Computed values

According to r2SCAN molecular dynamics, the recoil ejection of ZnF from the surface of reconstructed OH-terminated amorphous InGaZnO4 after addition of HF at 3.4 per nm² (outward-normal kick to the whole ZnF group incl. shared ligands, 3 Zn-O and 1 F-Zn bonds to the surface, Zn 1.29 Å below the highest atom, 1.16 nm² cell, 0 K) (remark: not checked against measurements; a learned potential made the glass) has an outward kinetic energy left to the ZnF(OH) once it has escaped (estimated after a recoil of 10.21 eV) of 1.18 eV and an outward kinetic energy left to the ZnF(OH) once it has escaped (estimated after a recoil of 11.22 eV) of 1.80 eV.